## orthorhombic Ti₂TaVO₈ (space group Imm2, no. 44)
HSE results
formation energy: -3.04 eV/atom

## (001) monoclinic W₄Mo₃ surface (space group C2/m, no. 12), 5.2 Å film
HSE results
remark: doubtful: it includes the strain energy of another functional's geometry
E_surf: 4.25 J m-2

## monoclinic ordered Mg₀.₃₇₅Zn₀.₆₂₅Se₀.₅Te₀.₅ (space group Pm, no. 6), neutral Te vacancy defect (site 2 of 4), 32-atom cell, from the pure elements
r²SCAN+rVV10 results
remark: doubtful: it includes the strain energy of another functional's geometry
formation energy E_f: 3.65 eV

## tetragonal SrS₃ (strontium trisulfide) (space group P-42₁m, no. 113), (100) slab, 13.3 Å film
HSE results
ionization potential: 5.88 eV

## monoclinic KAuI₄ (potassium tetraiodoaurate) (space group P2₁/c, no. 14), neutral interstitial H atom, 24-atom cell
HSE results
calculated largest energy gap near the Fermi level: 1.769 eV
calculated ε(lowest unoccupied) − ε(highest occupied): 0.000 eV

## hexagonal VW₂CN₂ (space group P-6m2, no. 187)
GGA-PBEsol results
C33: 911.5 GPa
C44: 235.3 GPa
ν_H: 0.219
polycrystalline longitudinal sound velocity: 7.508 km s⁻¹
transverse acoustic velocity v_T in polycrystalline form: 4.501 km s⁻¹
Θ_D (elastic): 697.3 K

## (010) orthorhombic RbTlAu₂I₄ surface (space group I222, no. 23), 12.8 Å film
DFT-LDA results
calculated E_g: 2.54 eV

## trigonal ordered Hf₀.₅Zr₀.₅SnSe₄ (space group P-3m1, no. 164), P replacing Se (site 2 of 4), 1 in 24
r²SCAN+D3(BJ) results
maximum site-projected spin moment: 0.144 Bohr magnetons

## Hf₂AlB₆, (10-10) slab, about 9 Å thick ({11-20} on the underlying hexagonal axes), with Zr for the outermost Hf
HSEsol+SOC results
work function Φ: 4.10 eV

## 3C-silicon carbide, Mg replacing Si, 1 in 27
r²SCAN+D3(BJ)-ATM results
net spin magnetisation per cell: 2 Bohr magnetons
maximum site-projected spin moment: 0.208 Bohr magnetons

## Y5InAl4 (space group P4/mmm)
DFT-LDA results
remark: doubtful: it includes the strain energy of another functional's geometry
formation energy: -0.48 eV/atom

## CoIn₂, (101) slab, about 8 Å thick
DFT-LDA results
DOS within ~0.2 eV of E_F: 0.894 states/eV per atom